compound, space group, functional, result
C19H12N2O2S, P-1, r2SCAN+rVV10, main component Vzz of the EFG tensor at S -19.9 ×10²¹ V/m²; EFG asymmetry parameter η at the S site 0.94; S quadrupolar coupling constant CQ (absolute value) 33.5 MHz; highest NQR transition frequency for S 19.0 MHz
Y4NiCu3 intermetallic, Pm, r2SCAN, R at λ = 450 nm 50 %; R at λ = 550 nm 54 %; R at λ = 633 nm 57 %; R at λ = 650 nm 58 %
Zn5In intermetallic, P4/mmm, r2SCAN, real part of the dielectric function at 633 nm -27; imaginary relative permittivity (2nk) at 633 nm 19
BaNi2Al, Pmmn, r2SCAN, average volume per atom 21.3 Å³ per atom
calcium lanthanum sulfide (Ca4LaS5), I4/mmm, r2SCAN, ρλ product along the least favorable axis 403 ×10⁻¹⁶ Ω m²
Ho2S3, Pnma, r2SCAN, bulk-to-shear modulus ratio 1.85; longitudinal sound velocity 4.74 km/s; sound velocity vT (shear mode) 2.66 km/s; mean acoustic wave velocity 2.96 km/s; θ_Debye 318 K; minimum phonon thermal conductivity 0.73 W/mK
potassium thallium scandium oxide (K3TlSc2O6), C2/m, r2SCAN, scandium 3d occupation number per atom 1.2; VBM-referenced center of mass of the occupied Sc 3d partial DOS -1.94 eV; oxygen 2p occupation number per atom 5.1; VBM-referenced center of mass of the occupied O 2p partial DOS -1.39 eV
YCo2Ga3, P6/mmm, r2SCAN, real part of the dielectric function at 633 nm -2.6; imaginary relative permittivity (2nk) at 633 nm 18
Ta3Rh2Ir intermetallic, P4/mmm, r2SCAN, imaginary part of the interband dielectric function at 3 eV 23; imaginary part of the interband dielectric function at 5 eV 13
ZrPdCuAl intermetallic, F-43m, r2SCAN, first-neighbor distance r(Pd–Al) 2.74 Å; first-neighbor distance r(Zr–Cu) 2.74 Å; first-neighbor distance r(Zr–Pd) 2.74 Å
scandium molybdenum carbide (Sc3MoC4), Immm, r2SCAN, average Bader charge of Sc 1.63 e; average Bader charge of Mo 0.43 e; average Bader charge of C -1.33 e
cesium plutonium iodide (Cs2PuI6), Fm-3m, r2SCAN+rVV10, hull distance 7 meV/atom; cohesive energy 3.02 eV/atom; mass density 5.18 g/cc; DFT+SOC formation energy -1.487 eV/atom
Rb2TiIBr5, I4mm, r2SCAN+rVV10, electron DOS effective mass 7.0 m_e; NC (300 K) 4.6e+20 cm^-3; energy offset of the second conduction band from the first 0.00 eV; hole mass 1.1 m_e; hole DOS effective mass 2.4 m_e; hole effective density of states (Nv) at room temperature 9.4e+19 cm^-3
rhombohedral lanthanum orthoferrite, -, r2SCAN+U shifted to the HSE06 gap, absorption threshold for vertical transitions at α = 1 μm⁻¹ 3.75 eV; calculated blueshift of the absorption onset from the bandgap 0.02 eV; absorption threshold for vertical transitions at α = 10 μm⁻¹ 3.94 eV; absorption coefficient at 589 nm from direct transitions 0.00 per μm; maximum theoretical PV efficiency for a 0.5-micrometer-thick absorber (direct absorption only) 0.4 %
Li3Pb intermetallic, Fm-3m, r2SCAN, ⟨V_Bader⟩(Li) 4.1 Å3; ⟨V_Bader⟩(Pb) 61.8 Å3
TaNb2Ru5 intermetallic, Pbam, r2SCAN, ρλ product along the least favorable axis 32.8 ×10⁻¹⁶ Ω m²